DFT-r2SCAN gives Cu_i (q = 0) in trigonal IrCoPbO6 (P312) (27-atom cell) (remark: doubtful: the cells may be in different spin or electronic states, so their differences needn't come from the stated change) a density of states within about 0.4 eV of the Fermi energy of 0.412 states/eV per atom.
GFN1-xTB (tight binding) predicts that Chevrel-phase YMo6S8 has a density of states within about 0.4 eV of the Fermi energy of 0.597 states/eV per atom.
DFT (LDA) predicts that Se_Co (q = 0) in a sheet of CoPtSe4 (36-atom cell) has a density of states within about 0.4 eV of the Fermi energy of 0.720 states/eV per atom.
TM predicts that a neutral Si vacancy (next to 3 Ge, 3 Mo, 2 Si and 2 Ta) in TaMo3Ge4Si4 (Pm) (24-atom cell) has a density of states within about 0.4 eV of the Fermi energy of 0.418 states/eV per atom.